| formula | space group | functional | remark | excess enthalpy over a mechanical mixture of P-62m Sc6GaTe2 and P-62m Zr6GaTe2 [meV per atom] |
|---|---|---|---|---|
| Zr4Sc2GaTe2 | Amm2 | PBE | doubtful: it includes the strain energy of another functional's geometry | -18.99 |